Calculated properties

Cd3SeTe2 (space group C2/c) by r2SCAN -> formation energy -0.47 eV/atom
CdCoSc3 (space group P63/mmc) by HSE06 (remark: doubtful: it includes the strain energy of another functional's geometry) -> formation energy -0.13 eV/atom
Mn6C2O (space group P-421m) by r2SCAN -> formation energy -0.34 eV/atom
CuIn3Sb3 (space group Fmm2) by PET-OMat-S (machine-learned potential) (remark: doubtful: it relaxed to a cell whose proportions differ from the given one's by over 8%) -> formation energy 0.15 eV/atom
Zr4C2PO (space group R-3m) by SevenNet-l3i5 (machine-learned potential) -> formation energy -1.42 eV/atom
CuPbSeF (space group P4/nmm) by PET-MAD-S 1.6 (machine-learned potential) -> formation energy -1.18 eV/atom
Ga2Cu2Y (space group P4/nmm) by r2SCAN-L (remark: doubtful: it includes the strain energy of another functional's geometry) -> formation energy -0.45 eV/atom
AuInO2 (space group P63/mmc) by PBEsol -> formation energy -1.04 eV/atom
IrBiF6 (space group R-3) by MS-PBEl (remark: doubtful: it includes the strain energy of another functional's geometry) -> formation energy -1.61 eV/atom
In3Pu (space group Pm-3m) by MACE-MPA-0 (machine-learned potential) -> formation energy -0.29 eV/atom
GaAlBr6 (space group Fm-3m) by r2SCAN -> formation energy -0.83 eV/atom
GaNiAu4 (space group Cmmm) by MACE-MPA-0 (machine-learned potential) -> formation energy -0.07 eV/atom
Mg3Nb2S8 (space group C2/m) by HSE06 -> formation energy -1.11 eV/atom
InFe3Mg2 (space group R-3m) by HSE06 (remark: doubtful: it includes the strain energy of another functional's geometry) -> formation energy 0.17 eV/atom
CoTi4S8 (space group C2/m) by HSE06 (remark: doubtful: it includes the strain energy of another functional's geometry) -> formation energy -1.39 eV/atom
PtCoCaSi2 (space group I-4m2) by WC (remark: doubtful: it includes the strain energy of another functional's geometry) -> formation energy -0.79 eV/atom